Simulation summary

With HSE, we obtain for K2La4Al3Ta2WO18 (space group P-3) a cell volume per atom of 11.9 A^3/atom.